{"formula": "Rb2Sr2IrO6", "sg": "C2/m", "case": "193Ir Mössbauer spectrum", "xc": "r2SCAN", "Ir isomer shift relative to Ir metal [mm/s]": 0.69}
{"formula": "Al1 Ba1 Pd2", "sg": "R-3m, #166", "xc": "r2SCAN", "average QTAIM atomic volume of Ba [Å^3]": 28.6, "average QTAIM atomic volume of Pd [Å^3]": 27.2, "average QTAIM atomic volume of Al [Å^3]": 12.2}
{"formula": "HfZrSb", "sg": "I4/mmm", "xc": "r2SCAN", "absolute value of eQV_zz/h at the zirconium nucleus [MHz]": 20.4, "position of the highest-frequency peak in the zirconium NQR spectrum [MHz]": 5.50, "main component Vzz of the EFG tensor at Sb [×10²¹ V/m²]": -2.97, "EFG asymmetry (Sb)": 0.00, "absolute value of eQV_zz/h at the antimony nucleus [MHz]": 39.0, "position of the highest-frequency peak in the antimony NQR spectrum [MHz]": 11.7}
{"formula": "PaPdSi", "sg": "P3m1", "xc": "r2SCAN", "absorption cross section per unit volume of a small sphere in water from 400 to 700 nm [μm²/μm³]": 14, "absorption cross section per unit volume of a small sphere in water from 700 to 1350 nm [μm²/μm³]": 4.3}
{"formula": "La1 Pd2 Sn2", "sg": "I4/mmm, #139", "xc": "r2SCAN", "width of the hyperbolic frequency range [eV]": 0.00, "⟨ε2^inter⟩ (800–2500 nm)": 19}
{"formula": "La8 S1 Si3 Te4", "sg": "R-3m, #166", "xc": "r2SCAN+rVV10", "imaginary part of the interband dielectric function at 3 eV": 8.4, "imaginary part of the interband dielectric function at 5 eV": 8.3}
{"formula": "Al1 Sc6 Te2", "sg": "P-62m, #189", "xc": "r2SCAN", "number of electrons in occupied 5p states per Te atom": 4.6, "tellurium 5p band centre (filled states only, Fermi level at zero) [eV]": -4.63}
{"formula": "C1 La6 O5", "sg": "C2/m, #12", "xc": "r2SCAN", "remark": "metallic, and in good metals electrons carry most of the heat", "B/G": 1.93, "longitudinal elastic wave velocity (vl) [km s⁻¹]": 5.42, "shear-wave speed cs [km s⁻¹]": 3.00, "average sound velocity [km s⁻¹]": 3.34, "Debye temperature (ΘD) [K]": 382, "κL,min [W m-1 K-1]": 0.94}